formula & system & theory & remark & surface reaction barrier starting from the adsorbed state [eV] & transition-state energy relative to the separated reactants [eV] \\
\hline
methylated amorphous SiO₂ as a model for SiOCH, with 2.8 Si–CH₃ nm⁻² and 1.4 OH nm⁻² & reaction triazole → C2H2N3* + H* (by N-H scission, opening one of the surface's Si-O bonds; triazole = 1,2,4-triazole), 1.45 nm² surface unit cell & HSE06-D3(BJ)//r²SCAN+rVV10 & r2SCAN+rVV10 missed its lab check on barriers; one patch of a glass that a learned potential made; the slab may have a lower form & 2.25 & 1.21 \\